First-principles data

Q: What does transition-state theory on r2SCAN+rVV10 give for the reaction MoO2Cl2 → MoO2Cl* + Cl* at a full inhibitor layer of hexanethiol (bound by HexSH → C6H13* + S* + ½ H2; 2.6 per nm²), less one molecule per cell, on pristine Mo(110) (lateral cell area 1.54 nm², under 10 Pa of gas) (remark: not checked against measurements; an upper limit; with estimated vibrations)?
A: The log10 of the net rate per site in s⁻¹ at 250 °C, ignoring competing reactions is 4.2, the log10 of the net rate per site in s⁻¹ at 400 °C, ignoring competing reactions is 4.2 and the log10 of the net rate per site in s⁻¹ at 550 °C, ignoring competing reactions is 4.1.

Q: What does ωB97M-V//ωB97X-D3(BJ) give for the dissociation of SnFBr3 into SnFBr2 and Br in the gas phase (remark: not checked against measurements)?
A: The BDE(0 K) is 2.91 eV.

Task: estimate the optB88-vdW//rev-vdW-DF2 result for Al-terminated RuAl(100) with an adlayer of AlCl (supercell area of 1.07 nm²) (remark: not checked against measurements).
Answer: ΔE_ads per adsorbate (mean, 9.3 nm^-2, negative = exothermic) -1.78 eV

Q: What does LAK + Boltzmann transport with a constant mean free path give for dihafnium silicide (Hf2Si) (I4/mcm, tetragonal) (r2SCAN lattice parameters and atomic positions) (remark: the same calculation in r2SCAN missed its lab check; so anisotropic that a polycrystal's value can lie far from the mean)?
A: The apparent carrier concentration from the magnitude of the mean Hall coefficient at 295 K is 1.35 ×10²² cm⁻³ and the μ_Hall/ℓ (T = 295 K, MFP ℓ in nm) is 2.18 cm² V⁻¹ s⁻¹.

Q: What does r2SCAN-D4/SMD//B3LYP-D4 with no outer waters and a literature proton hydration energy give for the dissociation of [WO2(C2H4NO2)(OH)2]⁻ into [WO3(C2H4NO2)(OH)]²⁻ and H⁺ in water (ligand, in any protonation state: glycinate) (remark: the same calculation in ωB97M-V/SMD missed its lab check; the method's mean absolute error on like measurements is 4.0 log units)?
A: The pK_a at 25 °C is 13.2.

Q: What does optB88-vdW//rev-vdW-DF2 give for the reaction cyclo[C(CH(CH3)2)CHCH2C(CH3)CHCH]* → cymene* + H* on Ru(10-11) (cymene: p-cymene) (remark: the same calculation in rev-vdW-DF2 missed its lab check; the saddle is mainly another motion than the bond's breaking)?
A: The barrier height from the adsorbed reactant to the transition state is 0.40 eV.

Task: estimate the PBE0-D3(BJ)//ωB97X-D3(BJ) result for the gas-phase dissociation ZrCp(OH)2 → Zr(OH)2 + Cp (remark: not checked against measurements; a ground state's spin is unsure).
Answer: BDE(0 K) 4.52 eV

Task: estimate the harmonic transition-state theory on RPBE//rev-vdW-DF2 result for the elementary step cyclo[C(CH2CH3)CH2CH2CH2CH]* → cyclo[C(CH2CH3)CH2CH2CHCH]* + H* on the Rh(211) surface.
Answer: decadic logarithm of the forward rate coefficient in s⁻¹ at 200 °C 10.4, decadic logarithm of the forward rate coefficient in s⁻¹ at 300 °C 10.9, decadic logarithm of the forward rate coefficient in s⁻¹ at 400 °C 11.3, log₁₀(k_−1/s⁻¹), reverse step, per site with θ = 1 for each reacting adsorbate, T = 300 °C 8.1 and log10 of the reactive sticking probability at 300 °C -2.9

Q: What does HSE06 give for the point defect N_O in theta-alumina (charge 0, spin 1/2, on the O site with 3 Al at a mean 1.79 Å, about Cs symmetry, nucleus: Al with 3 O at 1.75 to 1.79 Å and 1 N at 1.82 Å, 1.82 Å from the atom with the most spin, mean of 2 alike) (remark: the isotropic part lacks core polarization)?
A: The ²⁷Al isotropic hyperfine coupling constant is -34.4 MHz and the ²⁷Al dipolar hyperfine coupling b (A∥ = a_iso + 2b) is -0.86 MHz.

Q: What does binary-encounter-Bethe (BEB) theory on Hartree-Fock orbitals with an ωB97M-V threshold give for gaseous GeF(dmamp) (name: (1-dimethylamino-2-methyl-2-propoxo)fluorogermanium) (remark: not checked against measurements)?
A: The Maxwellian electron-impact ionization rate coefficient at Te = 2 eV is 4.3e-16 m³/s, the Maxwellian electron-impact ionization rate coefficient at Te = 3 eV is 3.4e-15 m³/s, the Maxwellian electron-impact ionization rate coefficient at Te = 5 eV is 2.3e-14 m³/s and the Maxwellian electron-impact ionization rate coefficient at Te = 10 eV is 1.3e-13 m³/s.

Q: What does PBEsol give for interstitial O at the Σ7 (321)[-111] symmetric tilt grain boundary in CsCl-type NiAl (A = 0.92 nm² per solute) (remark: not checked against measurements)?
A: The change in ideal work of separation per segregant atom, Rice-Wang thermodynamic model, segregant remaining at its as-fractured site (negative if embrittling) is -1.00 eV.

Task: estimate the RPBE//rev-vdW-DF2 result for SiH2(ads) on Si-terminated TiSi2(111), C54 phase (remark: the same calculation in rev-vdW-DF2 missed its lab check).
Answer: energy of formation from SiH4(g) and H2(g) 0.03 eV

Q: What does rev-vdW-DF2//r2SCAN+rVV10 give for the etch step HCl(g) → Cl (on 1 Sn) + H (on 1 O) (HCl splitting its H-Cl bond, starting over Sn and O) on bare rutile SnO2(110) (1.29 nm² cell) (remark: not checked against measurements; sensitive to the slab's thickness)?
A: The ΔE (separated reactants → product) is -2.14 eV.

Q: What does transition-state theory on HSE06-D3(BJ)//r2SCAN+rVV10 give for the reaction RuO3(OH)* + H2 → (RuO3(OH)·H2)* (with its H-H bond parted) on Cu2O(100) with 5.6 bridging OH per nm² (a model of copper's native oxide), carrying the product of O-H* + RuO4 → O-RuO3(OH)* (lateral cell area 1.43 nm², under 10 Pa of gas) (remark: not checked against measurements; the precursor's own reaction is doubtful)?
A: The log10 of the net rate per site in s⁻¹ at 150 °C, ignoring competing reactions is -9.3, the log10 of the net rate per site in s⁻¹ at 250 °C, ignoring competing reactions is -7.0, the log10 of the net rate per site in s⁻¹ at 350 °C, ignoring competing reactions is -5.4 and the log10 of the net rate per site in s⁻¹ at 450 °C, ignoring competing reactions is -4.2.

Task: estimate the HSE06 result for titanium silicon carbide (Ti3SiC2) (P63/mmc, hexagonal) (remark: not checked against measurements).
Answer: spin-summed Fermi surface area 20.5 Å⁻², mean Fermi velocity vF 6.74 ×10⁵ m/s and density of states at the Fermi level 0.302 states/(eV atom)

Q: What does r2SCAN give for the 36 Zn atoms in amorphous 1:1:2 indium-gallium-zinc oxide (pristine, quenched model 5) (remark: such values missed their lab check; a learned potential made the glass)?
A: The mean absolute ⁶⁷Zn quadrupolar coupling constant C_Q over all sites is 21.8 MHz, the mean absolute value of C_Q (e²qQ/h) for ⁶⁷Zn in the 31 ZnO4 polyhedra is 21.4 MHz and the mean absolute value of C_Q (e²qQ/h) for ⁶⁷Zn in the 4 ZnO5 polyhedra is 17.0 MHz.